DFT results

Within DFT (PBE), ordered ZnTe₀.₂₅Se₀.₇₅ (P4̄3m) is found to have a V/N of 25 A^3/atom.
ordered Hf₀.₆Zr₀.₄S₂ (C2/m) was studied in PET-MAD-S 1.6+D3(BJ) (machine-learned potential), where its V/N equals 22 A^3/atom.
Within DFT (PBEsol), ordered In₀.₅Ga₀.₅N (R3m) is found to have a V/N of 13 A^3/atom.
Within DFT (PBEsol), CoPt₂Cu (Pmmm) is found to have a V/N of 13 A^3/atom.
MgZnAl₄O₈ (F4̄3m) was studied in DFT (LDA), where its V/N equals 9 A^3/atom.
Within PET-OMat-S (machine-learned potential), Ge₃C (P4̄m2) is found to have a V/N of 17 A^3/atom.
Within DFT (PBE), TiPdAlAs (Pmn2₁) is found to have a V/N of 17 A^3/atom.
Within MEAM (force field), Fe₃Co (Cmmm) is found to have a V/N of 12 A^3/atom.